We ran r2SCAN+D3(BJ)-ATM on trigonal InAl<sub>3</sub>P<sub>2</sub>Sb<sub>2</sub> in P3m1 and found that its directionally averaged hole effective mass (harmonic mean) is 0.278 m₀.
We ran DFT-LDA on tetragonal ZrPbO<sub>4</sub> in I4<sub>1</sub>md and found that its directionally averaged hole effective mass (harmonic mean) is 1.803 m₀.
We ran MS1 on FrK2TaO4 in I-42m and found that its directionally averaged hole effective mass (harmonic mean) is 3.047 m₀.
We ran mBJ on tetragonal SnSi<sub>2</sub>Ge<sub>3</sub> in I-4m2 and found that its directionally averaged hole effective mass (harmonic mean) is 0.140 m₀.
When triclinic CsHHfF<sub>6</sub> in P1 is calculated with GGA-PBEsol (remark: doubtful), the directionally averaged hole effective mass (harmonic mean) is 6.643 m₀.
We ran r²SCAN on tetragonal Cs<sub>2</sub>TaOBrCl<sub>4</sub> in I4mm and found that its directionally averaged hole effective mass (harmonic mean) is 1.402 m₀, its maximum zone-centre phonon frequency ω<sub>max</sub> of the modelled cell is 930.4 1/cm and its mixing energy relative to Cs<sub>2</sub>TaOCl<sub>5</sub> and Cs<sub>2</sub>TaOBr<sub>5</sub> in the I4mm structure is -1.631 meV/atom.
When rhombohedral CaBiSbTiO<sub>6</sub> in R3 is calculated with MS1, the directionally averaged hole effective mass (harmonic mean) is 3.730 m₀.
We ran r2SCAN+D3(BJ)-ATM on orthorhombic Fr<sub>2</sub>CuAgTiSe<sub>4</sub> in C222 and found that its directionally averaged hole effective mass (harmonic mean) is 0.875 m₀.